{"compound": "wurtzite MgTe", "space_group": "P63mc", "system": "+4.5% biaxial strain in the (10-10) plane", "expt.": "unstrained MgTe (β, wurtzite, P63mc): static permittivity 6.1", "method": "PBEsol", "static permittivity": 8.4}
{"compound": "aluminium arsenide (AlAs)", "space_group": "#186", "system": "on the lattice of AlP", "expt.": "unstrained AlAs (F-43m): static permittivity 10.06 (300 K)", "method": "r2SCAN+D3(BJ)", "static permittivity": 9.6}